DFT results

| Formula | Symmetry | Method | Remark | Maximum zone-center phonon frequency (no LO-TO splitting) [cm^-1] |
|---|---|---|---|---|
| PoSe2 | R-3m | rev-vdW-DF2 | without LO-TO splitting | 191 |
| Cu3AgPd2 | Fddd | DFT (PBEsol) | without LO-TO splitting | 234 |
| Sb3Se4 | P6_3/m | PET-OMat-S (machine-learned potential) | without LO-TO splitting | 186 |
| ReLi2Se3 | R-3c | MACE-MPA-0 (machine-learned potential) | without LO-TO splitting | 370 |
| K2SeCl2Br4 | I4/m | MACE-MPA-0+D3(BJ) (machine-learned potential) | without LO-TO splitting | 243 |
| YPt2Al | P63/mmc | PET-MAD-S 1.6 (machine-learned potential) | without LO-TO splitting | 293 |
| CoMnP | P-62m | SevenNet-l3i5 (machine-learned potential) | without LO-TO splitting | 393 |
| Ge3ZrO8 | P-42m | DFT (PBEsol) | without LO-TO splitting | 810 |
| PbMgK2I6 | Fm-3m | PET-OMAD-S (machine-learned potential) | without LO-TO splitting | 187 |
| Pd4FeMn3 | P4/mmm | rVV10 | not the ground state; without LO-TO splitting | 227 |
| Li2Ta2SeS3 | P3m1 | MACE-MPA-0 (machine-learned potential) | without LO-TO splitting | 339 |
| PbCu2Te3 | Imm2 | PET-OMat-S (machine-learned potential) | without LO-TO splitting | 174 |
| Cr2TaBC | Pmc2_1 | DFT (PBEsol) | without LO-TO splitting | 741 |
| Pt5Ni2RhRu2 | R-3m | SevenNet-l3i5 (machine-learned potential) | without LO-TO splitting | 217 |
| CaKClBr2 | Cmcm | DFT (PBEsol) | without LO-TO splitting | 241 |
| lead tellurite | P2_1/c | MACE-MPA-0 (machine-learned potential) | without LO-TO splitting | 706 |